Simulation summary

Calculations on an O atom (bonded to 2 In and 2 Zn; 3.87 Å from the defect) at an O vacancy holding two H (charge +2; as one H on metal and a hydroxyl; the missing O was bonded to 2 In and 2 Zn; nearest metals Zn at 1.9 Å, In at 2.2 Å, In at 2.5 Å, Zn at 2.6 Å and Ga at 3.3 Å) in a-InGaZnO (In:Ga:Zn = 1:1:2) with r2SCAN meta-GGA (remark: such values missed their lab check; a learned potential made the glass) yield a C_Q(¹⁷O) of -2.20 MHz and a quadrupolar asymmetry parameter η_Q of 0.39.
Calculations on HCOOH adsorbed at the bare (10-10) facet of GaN (coverage 1.01 × 10¹⁴ cm⁻², molecular state) with RPBE-D3//r2SCAN+rVV10 (remark: not checked against measurements; at best metastable, as a reacted form is lower in r2SCAN+rVV10) yield an E_slab+ads − E_slab − E_ads,free of -1.34 eV.